DFT results

We ran rev-vdW-DF2//r²SCAN+rVV10 on the ligand transfer O* + CH3COCl → O-CO(CH3)* + Cl*, which hands Cl to a top Hf atom (originally bonded to 6 O) on bare monoclinic HfO2(-111) (1.31 nm² cell) (remark: not checked against measurements) and found that its adsorption energy before reaction (negative if bound) is -0.93 eV and its reaction energy (from the separated reactants to the product) is -2.53 eV.

When the reaction OH* + MeOH → OMe* + H2O (surface group's replacement) on hydroxylated wurtzite ZnO(0001) with 5.6×10¹⁴ cm⁻² bridging OH groups (in-plane supercell area 1.08 nm²) is calculated with rev-vdW-DF2//r²SCAN+rVV10 (remark: not checked against measurements; the polar slab has an unscreened field), the adsorption energy before reaction (negative if bound) is -0.89 eV and the reaction energy (from the separated reactants to the separated products, at the best site found) is -0.09 eV.

When the etch step CF4(g) → CF3 (near the surface, with no covalent bond to it) + F (on 3 Co) (CF4 breaking its C-F bond) on (0001)-oriented cobalt with a clean surface (0.84 nm² slab cell) is calculated with r²SCAN+rVV10 (remark: not checked against measurements), the adsorption energy before reaction (negative if bound) is -0.22 eV and the reaction energy (from the separated reactants to the product) is 0.91 eV.

We ran rev-vdW-DF2//r²SCAN+rVV10 on the etch step SF4(g) → F (on 1 Zn) + SF3 (on 1 S and 1 Zn) (SF4 breaking its S-F bond) on clean zb ZnS(110) slab (1.22 nm² slab cell) (remark: not checked against measurements) and found that its adsorption energy before reaction (negative if bound) is -0.56 eV and its reaction energy (from the separated reactants to the product) is -0.07 eV.

When the etch step (*C)2(*CH)CH + Cl(g) → (*C)2(*CH)C• + HCl(g) (Cl• taking H) on H-saturated diamond(100)-(2×1) dimer rows, one H per dimer atom (1.01 nm² slab cell) is calculated with HSE06-D3(BJ)//r²SCAN+rVV10 (remark: not checked against measurements; the gas has taken charge in one state, which semilocal DFT tends to put too low; without the halogen atom's spin-orbit coupling), the adsorption energy before reaction (negative if bound) is -0.65 eV.

We ran RPBE//r²SCAN+rVV10 on the reaction O-AlMeCl* + OH → O-AlCl(OH)* + Me (ligand's substitution by a radical; following O-H* + AlMe2Cl → O-AlMeCl* + CH4; the grafted Al is bonded to one O and one OH of the surface) on silanol-terminated SiO2(101) in the α-cristobalite structure, α_OH = 4.9 OH/nm² (single silanols only) (in-plane supercell area 1.63 nm²) (remark: not checked against measurements; the surface has already gained unpaired spins) and found that its adsorption energy before reaction (negative if bound) is -1.50 eV.

We ran r²SCAN+rVV10 on the etch step (*Ge)(*Si)(*SiCl)SiCl + Cl2(g) → (*Si)(*SiCl)SiCl2 + *GeCl (Cl2 breaking the Si-Ge back bond; Ge in place of one of the site's Si neighbours) on (2×1) Si(100) with one chlorine atom chemisorbed on each atom of the surface dimers (A_cell = 1.18 nm²) (remark: not checked against measurements) and found that its adsorption energy before reaction (negative if bound) is -0.19 eV and its reaction energy (from the separated reactants to the product) is -1.37 eV.

We ran HSE06-D3(BJ)//r²SCAN+rVV10 on the reaction N-AlMe2* + NH2 → N-AlMe(CH2)* + NH3 (hydrogen abstraction by a radical; following N-H* + AlMe3 → N-AlMe2* + CH4; the grafted Al is bonded to one N and one NH2 of the surface) on NH2/H-terminated AlN(10-10) (one NH2 per surface Al, one H per surface N) (A_cell = 0.93 nm²) (remark: not checked against measurements) and found that its adsorption energy before reaction (negative if bound) is -0.36 eV.

When the etch step (*N)3Si(NH2) + HCl(g) → (*N)3SiCl + NH3(g) (HCl replacing NH2) on β-Si3N4(10-10) slab capped with 4.5 NH2/nm² and 4.5 NH/nm² (A_cell = 1.32 nm²) is calculated with r²SCAN+rVV10 (remark: not checked against measurements; a proton is already shared or passed in the adsorbed state), the adsorption energy before reaction (negative if bound) is -1.52 eV.

When the reaction H2O → OH* + H* (dissociative adsorption) on bare Ge(100), with buckled dimers (p(2×2)) (1.28 nm² cell) is calculated with rev-vdW-DF2//r²SCAN+rVV10 (remark: not checked against measurements), the adsorption energy before reaction (negative if bound) is -0.48 eV, the reaction energy (from the separated reactants to the product) is -0.73 eV and the reaction energy (from the separated reactants to the product, at the best site found) is -0.90 eV.

When the reaction O-H* + MgCp2 → O-Mg(C5H5)* + CpH (first ligand exchange) on hydroxylated anatase TiO2(001) surface with a terminal OH density of 4.7 nm⁻² (in-plane supercell area 1.28 nm²) is calculated with r²SCAN+rVV10 (remark: not checked against measurements; a structure isn't fully relaxed), the adsorption energy before reaction (negative if bound) is -0.98 eV.

We ran HSE06-D3(BJ)//r²SCAN+rVV10 on the ligand transfer O* + BBr3 → O-BBr2* + Br*, which hands Br to a top Sn atom (originally bonded to 5 O) on bare rutile SnO2(110) (1.29 nm² cell) (remark: not checked against measurements; sensitive to the slab's thickness) and found that its adsorption energy before reaction (negative if bound) is -1.38 eV and its reaction energy (from the separated reactants to the product) is -3.55 eV.

We ran RPBE//r²SCAN+rVV10 on the ligand transfer F* + HBr → Br* + HF, which hands Br to a top Al atom (originally bonded to 6 F) on α-AlF3(01-12), six-coordinated site (1.92 nm² slab cell) (remark: not checked against measurements) and found that its adsorption energy before reaction (negative if bound) is -0.25 eV, its reaction energy (from the separated reactants to the separated products) is 0.48 eV, its reaction energy (from the separated reactants to the adsorbed products, before desorption) is -0.35 eV and its desorption energy of the gaseous product is 0.83 eV.

We ran HSE06-D3(BJ)//r²SCAN+rVV10 on the etch step SOCl2(g) → Cl (on 1 Si) + SOCl (on 1 Ge) (SOCl2 breaking its S-Cl bond) on Si0.5Ge0.5(100)-p(2×2) buckled-dimer surface, no adsorbates (A_cell = 1.22 nm²) (remark: not checked against measurements; one random arrangement of the alloy) and found that its adsorption energy before reaction (negative if bound) is -1.16 eV and its reaction energy (from the separated reactants to the product) is -3.19 eV.

When the etch step SF4(g) → F (on 1 Zr) + SF3 (on 1 O and 2 Zr) (SF4 breaking its S-F bond) on ZrO2(-111) (monoclinic, clean surface) (A_cell = 1.33 nm²) is calculated with HSE06-D3(BJ)//r²SCAN+rVV10 (remark: not checked against measurements), the adsorption energy before reaction (negative if bound) is -0.78 eV and the reaction energy (from the separated reactants to the product) is -3.00 eV.

When the reaction O-H* + Ge(NMe2)4 → O-Ge(NMe2)3* + HNMe2 (first ligand exchange) on hydroxylated α-Al2O3(0001), with 15.3 bridging OH per nm² (A_cell = 1.37 nm²) is calculated with HSE06-D3(BJ)//r²SCAN+rVV10 (remark: not checked against measurements), the adsorption energy before reaction (negative if bound) is -1.15 eV, the reaction energy (from the separated reactants to the separated products) is -0.77 eV, the reaction energy (from the separated reactants to the separated products, at the best site found) is -0.85 eV, the reaction energy (from the separated reactants to the adsorbed products, before desorption) is -1.28 eV and the desorption energy of the gaseous product is 0.51 eV.

We ran ωB97M-V//r²SCAN+rVV10 on the reaction GaCl(g) + H* → GaHCl* (insertion in a surface bond) at a surface N atom on hydrogen-terminated GaN(000-1) surface (H coverage of 3/4 monolayer, surface supercell of 1.05 nm²) (remark: not checked against measurements) and found that its adsorption energy before reaction (negative if bound) is -1.50 eV and its reaction energy (from the separated reactants to the product) is -0.82 eV.

We ran rev-vdW-DF2//r²SCAN+rVV10 on the reaction Ga(CH3)3(g) → Ga(CH3)2* + CH3* (dissociative adsorption; Ga(CH3)2 goes to the As atom and CH3 to the Ga atom) at two bonded surface atoms (bare Ga and bare As) on clean GaAs(110), strained by +3.0% in its plane (1.44 nm² cell) (remark: not checked against measurements) and found that its adsorption energy before reaction (negative if bound) is -0.77 eV and its reaction energy (from the separated reactants to the product) is -1.21 eV.

We ran RPBE//r²SCAN+rVV10 on the reaction N2H4(g) + H* → N2H3* + H2(g) (exchange with a surface group; the molecule's H atom bonds to the surface group's H atom, and the rest of the molecule stays on the surface) at a surface In atom on hydrogen-terminated InN(0001) surface (H coverage of 3/4 monolayer, surface supercell of 1.30 nm²) (remark: not checked against measurements; other bonds change too) and found that its adsorption energy before reaction (negative if bound) is -0.97 eV, its reaction energy (from the separated reactants to the separated products) is -0.46 eV, its reaction energy (from the separated reactants to the adsorbed products, before desorption) is -0.25 eV and its desorption energy of the gaseous product is -0.22 eV.

When the reaction WCl5 → WCl4* + Cl* (dissociative adsorption) on unpassivated Cu(110) surface (in-plane supercell area 1.08 nm²) is calculated with r²SCAN+rVV10 (remark: not checked against measurements), the adsorption energy before reaction (negative if bound) is -4.20 eV, the reaction energy (from the separated reactants to the product) is -4.05 eV and the reaction energy (from the separated reactants to the product, at the best site found) is -4.92 eV.

We ran r²SCAN+rVV10 on the ligand transfer F* + HI → I* + HF, which hands I to a top Ga atom (originally bonded to 5 F) on GaF3(01-12) at its fivefold site (2.01 nm² cell) (remark: not checked against measurements) and found that its adsorption energy before reaction (negative if bound) is -0.99 eV, its reaction energy (from the separated reactants to the adsorbed products, before desorption) is -0.23 eV and its reaction energy (from the separated reactants to the separated products, in the surface's lowest form found) is -0.36 eV.

We ran HSE06-D3(BJ)//r²SCAN+rVV10 on the ligand transfer F* + Zn(C2H5)2 → C2H5* + ZnF(C2H5), which hands C2H5 to a top Zr atom (originally bonded to 6 F) on ZrF4(100) in the β phase (1.54 nm² slab cell) (remark: not checked against measurements) and found that its adsorption energy before reaction (negative if bound) is -0.43 eV and its reaction energy (from the separated reactants to the separated products) is 0.79 eV.

When the ligand transfer F* + Sn(acac)2 → acac* + SnF(acac), which hands acac to a top Mg atom (originally bonded to 5 F) on MgF2 (110) (1.58 nm² slab cell) is calculated with RPBE//r²SCAN+rVV10 (remark: not checked against measurements), the adsorption energy before reaction (negative if bound) is 0.57 eV, the reaction energy (from the separated reactants to the separated products) is -0.18 eV, the reaction energy (from the separated reactants to the adsorbed products, before desorption) is 1.55 eV and the desorption energy of the gaseous product is -1.73 eV.

When the reaction OH* + AcOH → OAc* + H2O (surface group's replacement) on amorphous InGaZnO4 with 6.9 OH per nm² (1.16 nm² cell) is calculated with HSE06-D3(BJ)//r²SCAN+rVV10 (remark: not checked against measurements; one patch of a glass that a learned potential made), the adsorption energy before reaction (negative if bound) is -1.23 eV, the reaction energy (from the separated reactants to the separated products) is -0.54 eV, the reaction energy (from the separated reactants to the separated products, at the best site found) is -0.56 eV, the reaction energy (from the separated reactants to the adsorbed products, before desorption) is -1.18 eV and the desorption energy of the gaseous product is 0.64 eV.